First-principles data

Formula; Space group; System; Functional; Remark; Result
GaN(10-10) with one OH adsorbed at each top-layer Ga site and one H at each top-layer N site; -; "Hf atom (in C8H25HfN4; bonded to 4 N, and to 2 O of the surface) of reacted Hf(NMe2)4 (split into C6H18HfN3 (on O) and C2H7N (with H from the slab, with no bond to the surface)), surface concentration Γ = 1.01 nm⁻²"; r²SCAN ΔSCF on r²SCAN+rVV10 geometries; "not checked against measurements; other products may be lower; less sure for a transition metal in a compound"; "Hf 4f7/2 BE shift vs. Hf coordinated by 4 N in a free TDMAH molecule -0.45 eV; initial-state contribution to the Hf 4f7/2 core-level shift relative to Hf bonded to 4 N in gaseous Hf(NMe2)4 0.48 eV; ΔEFS, final-state Hf 4f7/2 shift relative to Hf with 4 N neighbors in free Hf[N(CH3)2]4 -0.93 eV"
Si0.5Ge0.5(100)-(2×1), with one H on each dimer atom; -; "etch step (*Si)GeH3 + H(g) → *Si• + GeH4(g) (H• breaking the last Ge-Si back bond, from the Ge side; once the site has reacted with 2 H2), at a site with one Ge that starts bonded to H at 1.53, H at 1.53, H at 1.54 and Si at 2.40 Å, whose 2.40 Å bond breaks, 1.22 nm² cell"; HSE06-D3(BJ)//r²SCAN+rVV10; "not checked against measurements; one random arrangement of the alloy"; adsorption energy ΔE_ads of the unreacted species (more negative = more strongly bound) -0.02 eV
alpha-quartz silica; -; Hg_{Si} center, charge +1, spin 3/2, about C1 symmetry, nucleus: O with 1 Si at 1.62 Å and 1 Hg at 1.93 Å, 2.97 Å from the atom with the most spin; r²SCAN on HSE06 geometries; "a lower, rearranged state exists; the ground state is unsure"; "quadrupolar coupling constant χ of oxygen-17 -5.44 MHz; atomic spin population (Voronoi partitioning) 0.203 electrons"
lone Sn adatom at a square-microfaceted A step on Hf(0001); -; -; DFT-PBEsol; the same calculation in r2SCAN+rVV10 missed its lab check on metal adatoms; E_ads(step foot) relative to the gas-phase atom (negative = exothermic) -5.045 eV
single Pt adatom on W(110)-(2×1)-O with 0.5 ML of O in threefold hollow sites; -; unreacted with the surface; r²SCAN+rVV10; this method missed its lab check; adatom binding energy Eb, free-atom reference (positive = bound) 5.81 eV
Ag; Fm-3m; S on Ag's site at the coherent twin boundary on (111), relative to its site in the bulk; RPBE on rescaled r²SCAN geometries (VASP); not checked against measurements; "site energy at 0.0 Å from the fault center (hexagonal stacking) -0.014 eV; segregation energy in a cubic-stacked layer 2.4 Å from the fault centre -0.014 eV"
HfS2 (P-3m1) with 2.08% Br substitution for S (6.2×10²⁰ cm⁻³); -; neutral dopants periodically arranged in the layered bulk, cell fixed to the undoped r2SCAN+rVV10 one, spin-orbit interaction omitted; LAK on r²SCAN+rVV10 geometries; the same calculation in HSE06 missed its lab check; "optical mass for the same number of electrons added to the frozen bands of the undoped host 0.730 m_0; unscreened plasma frequency ħω_p (rigid-band model of the undoped host, same electron density) 1.08 eV"
AlN (aluminum nitride); -; O_{N} center, net spin moment: 0 μB for charge +1, 1 μB for charge 0; DFT-HSE06; "one charge is never the lowest (negative U); such values missed their lab check"; "reorganisation energy λ for q = +1, starting at the q = 0 equilibrium geometry 1.57 eV; Huang–Rhys factor in charge state +1, starting from the geometry of charge state 0 26; effective harmonic phonon energy of the q = +1 potential energy curve in the +1/0 configuration coordinate diagram 55 meV; effective harmonic phonon energy of the q = 0 potential energy curve in the +1/0 configuration coordinate diagram 51 meV; emission FWHM at 0 K for hole capture in charge state 0 0.76 eV"
H2S-covered zinc-blende ZnS(110) (one H2S per top Zn), a third of them dissociated into SH and H; -; etch step *Zn + *SH + HCl(g) → *Zn-Cl + H2S(g) (HCl turning SH into H2S), A = 1.22 nm² per surface cell; ωB97M-V//r²SCAN+rVV10; "not checked against measurements; the reference surface relaxed to a lower form"; "adsorption energy E_ads prior to reaction, with negative values for exothermic adsorption -0.34 eV; ΔE_rxn (separated reactants → separated products) -0.43 eV; best-site net reaction energy including product desorption, relative to the separated reactants -0.45 eV"
gaseous P(vinyl)2; -; name: divinylphosphorus; binary-encounter-Bethe (BEB) theory on G0W0 levels//ωB97X-D3(BJ); not checked against measurements; "rate coefficient for ionization by electron impact (Maxwell–Boltzmann distribution, k_BT_e = 2 eV) 6.8e-16 m³/s; rate coefficient for ionization by electron impact (Maxwell–Boltzmann distribution, k_BT_e = 3 eV) 4.4e-15 m³/s; rate coefficient for ionization by electron impact (Maxwell–Boltzmann distribution, k_BT_e = 5 eV) 2.4e-14 m³/s; rate coefficient for ionization by electron impact (Maxwell–Boltzmann distribution, k_BT_e = 10 eV) 1.1e-13 m³/s"
hydroxylated rutile SnO2(110) with 4.7 terminal OH and 4.7 μ-OH per nm²; -; reaction O-H* + ZnMe2 → O-ZnMe* + CH4 (first ligand exchange), lateral cell area of 1.29 nm²; transition-state theory on HSE06-D3(BJ)//r²SCAN+rVV10; "r2SCAN+rVV10 missed its lab check on barriers; sensitive to the slab's thickness"; "log10 of the reaction rate per free site in s⁻¹ from the gas at 1 Torr and 100 °C 3.5; log10 of the reaction rate per free site in s⁻¹ from the gas at 1 Torr and 200 °C 3.0; log10 of the reaction rate per free site in s⁻¹ from the gas at 1 Torr and 300 °C 2.8; log10 of the reaction rate per free site in s⁻¹ from the gas at 1 Torr and 400 °C 2.6; log10 k (s⁻¹) for barrier crossing from the adsorbed state, 100 °C 8.5; log10 k (s⁻¹) for barrier crossing from the adsorbed state, 200 °C 9.3"
initially unpassivated GaAs(110) with fluorine adsorbed to an areal density of 8.9 atoms/nm²; -; removal of one surface atom as GaF2(g), A = 1.35 nm² per surface cell; rev-vdW-DF2//r²SCAN+rVV10; "not checked against measurements; a rebuilt layer, which a real surface needn't reach; an upper bound"; energy cost of removal at the easiest site found, with any ligands abstracted from the surface 3.34 eV